First-principles data

crystal; space group; system; method; remark; result
PtIn₅(110) slab; I4/mcm; 3.5 Å film; DFT (r2SCAN); -; electronic DOS in a window of about ±0.2 eV centered on the Fermi energy 0.538 states/eV per atom
Zr₆CN₂; P3̄1m; -; hybrid DFT (HSE06); doubtful: it includes the strain energy of another functional's geometry; heat of formation -1.11 eV per atom
CdHg₂Zn₂Se₅(100) slab; Imm2; 4.2 Å film; vdW-DF2; -; IP 5.39 eV
chalcopyrite CdSnP2; I-42d; Sc substituting for Cd, 1 in 8; DFT (r2SCAN); -; "lattice parameter along the a axis 5.949 angstrom; lattice constant c 11.61 angstrom; doped-site bond distance d_avg, averaged over the 4 nearest neighbours 2.559 angstrom; per-atom volume change ΔV/V0 0.656 %"